Formula & Functional & Remark & Thermochemical threshold E$_{th}$(0 K) [eV] \\
\hline
gas-phase dissociative electron attachment e⁻ + Ti(MeCp)Br3 → Ti(MeCp)Br2⁻ + Br & ωB97M-V//ωB97X-D3(BJ) & not checked against measurements; far from the other functionals & 0.96 \\
the gas-phase dissociative ionization e⁻ + WSCl2 → WSCl⁺ + Cl + 2 e⁻ & r2SCAN-D4//ωB97X-D3(BJ) & not checked against measurements; a ground state's spin is unsure & 12.84 \\
gas-phase ion-pair formation e⁻ + Zr(OiPr)2 → Zr(OiPr)⁺ + OiPr⁻ + e⁻ & PBE0-D3(BJ)//ωB97X-D3(BJ) & not checked against measurements; a ground state's spin is unsure & 8.98 \\
gas-phase ion-pair formation e⁻ + Mo(CO)4(SMe2) → Mo(CO)3(SMe2)⁻ + CO⁺ + e⁻ & PBE0-D3(BJ)//ωB97X-D3(BJ) & not checked against measurements & 14.69 \\
gas-phase dissociative electron attachment e⁻ + GeMe3(OAc) → GeMe3 + OAc⁻ & B2GP-PLYP-D3(BJ)//ωB97X-D3(BJ) & not checked against measurements & 1.31 \\
the gas-phase ion-pair formation e⁻ + IrCp(CO)(NH3) → Ir(CO)(NH3)⁺ + Cp⁻ + e⁻ & B2GP-PLYP-D3(BJ)//ωB97X-D3(BJ) & not checked against measurements & 8.99 \\
the gas-phase dissociative ionization e⁻ + CoH2Cl → CoH2⁺ (rearranged) + Cl + 2 e⁻ & B2GP-PLYP-D3(BJ)//ωB97X-D3(BJ) & not checked against measurements; a ground state's spin is unsure; a species has a lower, rearranged form & 9.55 \\
gas-phase DEA reaction GeH$_{3}$I + e⁻ → GeH$_{2}$I + H⁻ & B2GP-PLYP-D3(BJ)//ωB97X-D3(BJ) & not checked against measurements & 2.86 \\
the gas-phase ion-pair formation e⁻ + SnH2(OH)2 → SnH(OH)2⁺ + H⁻ + e⁻ & ωB97M-V//ωB97X-D3(BJ) & not checked against measurements & 9.96 \\
the gas-phase dissociative electron attachment e⁻ + WOCl4(PMe3) → WOCl3(PMe3) + Cl⁻ & ωB97M-V//ωB97X-D3(BJ) & not checked against measurements & -1.53 \\
gas-phase electron-impact dissociative ionization e + SiFBr$_{2}$I → SiBr$_{2}$I⁺ + F + 2e & ωB97M-V//ωB97X-D3(BJ) & not checked against measurements & 13.76 \\
the gas-phase dissociative electron attachment e⁻ + FeH(CO)4 → FeH(CO)3⁻ + CO & PBE0-D3(BJ)//ωB97X-D3(BJ) & not checked against measurements; the double hybrid and the other functionals disagree; a ground state's spin is unsure & -0.32 \\